## SrBaSiSe4 (P2_1/m)
r²SCAN+rVV10 results
11 component of the elastic stiffness tensor in Voigt notation: 60.1 GPa
12 component of the elastic stiffness tensor in Voigt notation: 16.4 GPa
13 component of the elastic stiffness tensor in Voigt notation: 25.8 GPa
22 component of the elastic stiffness tensor in Voigt notation: 63.1 GPa
23 component of the elastic stiffness tensor in Voigt notation: 17.4 GPa
33 component of the elastic stiffness tensor in Voigt notation: 49.0 GPa

## NiIr3Ga4 (I4/mmm)
r2SCAN results
spectral reflectance R(λ) at 450 nm: 42 %
spectral reflectance R(λ) at 550 nm: 52 %
spectral reflectance R(λ) at 633 nm: 57 %
spectral reflectance R(λ) at 650 nm: 57 %

## MnNaGe2O6 (C2/c)
r²SCAN+U results
effective electron mass at 6° to the a direction: 1.1 m_0
electron effective mass along b: 1.8 m_0
electron m* at 6° relative to the a–b plane normal: 8.8 m_0

## MoWTa3 (C2/m)
r2SCAN results
11 component of the elastic stiffness tensor in Voigt notation: 380 GPa
12 component of the elastic stiffness tensor in Voigt notation: 169 GPa
13 component of the elastic stiffness tensor in Voigt notation: 174 GPa
22 component of the elastic stiffness tensor in Voigt notation: 326 GPa
23 component of the elastic stiffness tensor in Voigt notation: 213 GPa
33 component of the elastic stiffness tensor in Voigt notation: 306 GPa

## Bi3Y5S (P6_3/mcm)
r²SCAN+rVV10 results
⟨V_Bader⟩(Y): 17.9 Å³
⟨V_Bader⟩(Bi): 40.7 Å³
⟨V_Bader⟩(S): 24.5 Å³

## ReBa2RbN4 (P2_1)
r2SCAN results
⟨V_Bader⟩(Rb): 24.4 Å³
⟨V_Bader⟩(Ba): 26.3 Å³
⟨V_Bader⟩(Re): 13.3 Å³
⟨V_Bader⟩(N): 18.7 Å³

## CoNi2TeO6 (R3)
r²SCAN+U results
E_above_hull: 0.0 meV atom⁻¹
calculated density: 6.28 g/cm^3
energy of formation including the spin-orbit interaction: -1.272 eV atom⁻¹

## Co2YB2C (I4/mmm)
r²SCAN+SOC results
local orbital moment on Co for spin quantisation along the c axis: 0.032 μB
orbital moment μL of Co for spins parallel to the a axis: 0.059 μB

## ReCePO (P4/nmm)
HSE06 results
theoretical VBM–CBM gap: 0.00 eV

## C10H8N2O3S (P-1)
r²SCAN+rVV10 results
n-type DOS effective mass: 5.7 m_0
NC (300 K): 3.5e+20 cm^-3
energy separation between the two lowest conduction bands: 0.10 eV
effective mass of holes: 7.1 m_0
mdh*: 9.0 m_0
VB effective density of states at 300 K: 6.7e+20 cm^-3

## cadmium silicon phosphide chalcopyrite
r2SCAN results
VB1–VB2 splitting: 0.21 eV

## HgSmCsTe3 (Cmcm)
HSE06 results
remark: 4f levels left out
theoretical minimum direct energy gap: 1.71 eV
theoretical energy gap including spin-orbit interaction: 1.48 eV
theoretical spin-orbit-corrected direct band-gap energy: 1.48 eV

## MgCaSrSbP (Cmc2_1)
HSE06 results
theoretical minimum direct energy gap: 1.64 eV
theoretical energy gap including spin-orbit interaction: 1.40 eV
theoretical spin-orbit-corrected direct band-gap energy: 1.52 eV

## Be3Cs2S4 (Ibam)
r²SCAN shifted to the HSE06 gap results
long-wavelength index of refraction: 2.06
high-frequency dielectric constant: 4.26
refractive index n (λ = 589 nm): 2.12
birefringence in the long-wavelength limit: 0.030
birefringence at a wavelength of 589 nm: 0.031
Vd: 29

## KH4C2PO6 (P2_1)
r2SCAN results
VB1–VB2 splitting: 0.00 eV

## PtSr2Ba2 (C2/m)
r²SCAN+rVV10 results
plasma frequency ωp: 1.84 eV
square root of the mean-square Fermi velocity: 3.40 ×10⁵ m/s
product of electrical resistivity ρ and carrier mean free path λ: 52.6 ×10⁻¹⁶ Ω m²
minimum plasma energy ħω_p: 1.75 eV
maximum Drude plasma frequency: 2.01 eV
product of resistivity and electron mean free path along the most favourable axis: 44.5 ×10⁻¹⁶ Ω m²